Simulation summary

Formula & System & Functional & Remark & Result \\
\hline
β-phase Ga$_{2}$O$_{3}$($\bar{2}$01) with an amorphous Al$_{2}$O$_{3}$ overlayer & Al atom (bonded to 5 O at 1.76 to 2.04 Å; 3.2 Å from the defect's centre; 3.8 Å into the amorphous Al2O3 from the interface) at an O vacancy (charge +2; 1.9 Å into the amorphous Al2O3 from the interface) in a stack & HSE06 ΔSCF & atoms' shifts narrowly missed their lab check; one small model of the interface; the glass has partly ordered; the frozen core made Al's shifts 12% off in test molecules & ΔBE(Al 2p) vs. the interior mean of defect-free amorphous Al$_{2}$O$_{3}$ 1.22 eV \\
baddeleyite (ZrO$_{2}$) & C-for-O substitution next to an Al-for-Zr substitution, charge +3, on the O site with 3 Zr at 2.05 to 2.16 Å, atom: Al with 4 O at 1.81 to 1.91 Å and 1 C at 1.94 Å, part of the defect & r2SCAN ΔSCF & such values missed their lab check, which had only other elements & Al 2p XPS chemical shift vs. Al on the Zr site (q = -1) -0.11 eV; Al 2p BE shift due to initial-state effects, relative to the Al-on-Zr defect at q = -1 -0.06 eV; final-state component of the Al 2p CLS (vs. Al_Zr with q = -1) -0.05 eV \\